Calculated properties

At the HSE06 level, the (001) facet of Pt-Cu compound Pt<sub>4</sub>Cu<sub>5</sub> (I4/mmm, tetragonal) (7.6 Å thin film) shows a work function of 5.17 eV.

At the EAM (force field) level, the (110) facet of Ni-Au compound NiAu<sub>2</sub> (I4/mmm, tetragonal) (8.0 Å thin film) shows a specific surface energy of 1.21 J/m^2.

According to PBEsol, the Al<sub>Pb</sub> defect (site 2 of 2) in lead tin sulfide Pb<sub>3</sub>SnS<sub>4</sub> (Cmmm, orthorhombic) (1 in every 12 substituted) has a substitution energy of -0.20 eV.

According to LAK, HfTi3N4 (Pmmm) has a mean density of states in a window of roughly ±0.4 eV centred on E<sub>F</sub> of 0.385 states/eV per atom.

At the r2SCAN level, the (110) surface of TiTaMoCo (F-43m) (4.3 Å film) shows a work function of 4.28 eV.

According to r2SCAN+SOC, the Zr-Ru-Li-Zn compound Zr<sub>3</sub>RuLiZn (I4/mmm, tetragonal) has a heat of formation of -0.25 eV/atom.

According to GFN1-xTB (tight binding), a neutral Ge-on-Si antisite (site 1 of 7) in Ge3Si7C2 (P3m1) (36-atom cell) has a mean density of states in a window of roughly ±0.4 eV centred on E<sub>F</sub> of 0.140 states/eV per atom.

At the TASK level, the Hf<sub>Ca</sub> defect in calcium yttrium indium nitride CaY<sub>2</sub>InN (P4/mmm, tetragonal) (dopant: Hf, 25%) shows a mean density of states in a window of roughly ±0.4 eV centred on E<sub>F</sub> of 0.285 states/eV per atom.

According to PBEsol, Ni2Si3 (P-4c2) has a cell volume per atom of 12.5 Å³/atom.

At the r2SCAN level, a neutral S vacancy (site 2 of 3) in In4TeS3 (Pm) (32-atom cell, from the pure elements) shows an energy of formation of 2.64 eV.

According to GAM, the (100) facet of Rh-Cu-In compound RhCu<sub>2</sub>In (I-4m2, tetragonal) (7.8 Å thin film) (remark: doubtful: it includes the strain energy of another functional's geometry) has a specific surface energy of 1.41 J/m^2.

According to r2SCAN, the Ga<sub>Zn</sub> defect (next to 8 Zn) in Y-Sc-Zn compound YScZn<sub>6</sub> (P4/mmm, tetragonal) (1 in every 24 substituted) has a substitution energy of 0.14 eV.

According to PBEsol, the (110) facet of Ti-Ni compound TiNi<sub>4</sub> (I4/m, tetragonal) (15.9 Å thin film) has a work function of 4.56 eV.

According to HSE06, a neutral O vacancy (next to 2 Al and 1 Te) in CoAl2TeO8 (Cmmm) (24-atom cell, from the pure elements) (remark: doubtful) has an energy of formation of 2.25 eV.

According to r2SCAN, the (11-20) facet of calcium niobium oxide CaNbO<sub>3</sub> (R3c, rhombohedral) (5.6 Å thin film) has a work function of 2.64 eV.

At the PBEsol level, the V<sub>Sb</sub>[0] defect (4-fold site) in calcium nickel zinc antimonide Ca<sub>3</sub>Ni<sub>2</sub>Zn<sub>2</sub>Sb<sub>4</sub> (P-3m1, trigonal) (relative to the pure elements, supercell of 33 atoms) shows an energy of formation of 1.35 eV.

At the HISS+SOC level, the (010) facet of Ta-Al compound Ta<sub>3</sub>Al (Cmcm, orthorhombic) (14.2 Å thin film) (remark: doubtful: it includes the strain energy of another functional's geometry) shows a specific surface energy of 3.06 J/m^2.

According to PBEsol, the V-Cr-Ru compound V<sub>4</sub>Cr<sub>3</sub>Ru (Pmmm, orthorhombic) has a calculated VBM–CBM gap of 0.00 eV.

At the r2SCAN level, Ga6AlP2As5 (Cm) shows a cell parameter a of 17.28 Å, a b lattice parameter of 3.965 Å and a cell length c of 9.708 Å.

At the HSE06 level, the Ge<sub>Sn</sub> defect (site 3 of 6) in Au-Cu-Sn compound AuCuSn<sub>2</sub> (P1, triclinic) (1 in every 12 substituted) shows a mean density of states in a window of roughly ±0.4 eV centred on E<sub>F</sub> of 0.324 states/eV per atom.

At the r2SCAN level, the Br<sub>Se</sub> defect in CdGaInSe<sub>2</sub>Te<sub>2</sub> (C2, monoclinic) (1 in every 10 substituted) shows a cell parameter a of 8.694 Å, a b lattice parameter of 11.47 Å, a cell length c of 6.246 Å, an average distance from the dopant site to its 3 nearest neighbors of 2.788 Å and a change in cell volume per atom of 1.872 %.

According to LDA, a 2D slab of PtSe<sub>4</sub>Te (P-1, triclinic) (3-layer) has a calculated E<sub>g</sub>^dir of 0.361 eV.

According to HSE06, platinum dibismuthide (Pnnm, orthorhombic) (remark: doubtful: it includes the strain energy of another functional's geometry) has a heat of formation of -0.34 eV/atom.

At the HSE06 level, Mg6CdZnO8 (Cmmm) shows a calculated widest DOS gap near the Fermi level E<sub>F</sub> of 3.557 eV and a calculated electronic gap between occupied and empty levels of 3.557 eV.

At the r2SCAN+D3(BJ)+SOC level, Ge substituting for C (next to 3 Nb and 3 V) in V2NbTa2C5 (R-3m) (1 in 20) (remark: doubtful: the cells may differ in a second way, such as a distortion that only some of them made, so their differences needn't come from the stated change) shows a mean density of states in a window of roughly ±0.4 eV centred on E<sub>F</sub> of 0.346 states/eV per atom.

At the optB88-vdW level, Na<sub>8</sub>SbSe<sub>7</sub> (Cm, monoclinic) (well-separated dopants) shows a calculated electronic gap between occupied and empty levels of 0.000 eV.

According to vdW-DF-cx, a neutral Al vacancy (site 5 of 7) in Al7P5As2 (R3m) (56-atom cell) (remark: doubtful: the moment doesn't fit the electron count, so bands are partly filled on this k-mesh) has a cell spin magnetic moment of 1.204 μB and a largest atomic spin magnetic moment of 0.242 μB.

According to PBEsol, the Al<sub>Cu</sub> defect in Pt-Cu compound Pt<sub>7</sub>Cu (Fm-3m, cubic) (1 in every 4 substituted) has a mean density of states in a window of roughly ±0.4 eV centred on E<sub>F</sub> of 1.063 states/eV per atom.

At the optPBE-vdW level, Sr2HfS4 (Pbam) shows an orientationally averaged effective hole mass (harmonic average) of 0.637 m_e.

At the PBEsol level, As<sub>3</sub>GaIn<sub>4</sub>Sb<sub>2</sub>(010) surface (Cm, monoclinic) (4.4 Å thin film) shows a specific surface energy of 0.41 J/m^2.

At the PBEsol level, the Ag-Cu-Sn compound Ag<sub>2</sub>CuSn (Pmmn, orthorhombic) shows a mean density of states in a window of roughly ±0.2 eV centred on E<sub>F</sub> of 0.282 states/eV per atom.

At the GAM level, a slab cut parallel to the (100) plane of Ca-Ir-In compound Ca<sub>2</sub>Ir<sub>2</sub>In (~10 Å thick, indexed on the ordered crystal's axes, outermost Ca replaced by Y) shows a mean density of states in a window of roughly ±0.2 eV centred on E<sub>F</sub> of 0.522 states/eV per atom.